a Si dangling bond (backed by two Si and one O) with P in place of the Si near the interface of HfSiO4 on Si(001) (0.7 Å into the Si from interface 1, the upper (001) face of Si against HfSiO4) was studied in HSE06 (remark: one site in one model), where its net spin moment (charge state -2) equals 0.00 μB, its length of the P atom's shortest bond, to Si (charge state -2) equals 2.200 Å and its intrinsic atomic orbital (IAO) charge of the P atom (charge state -2) equals -0.48 e.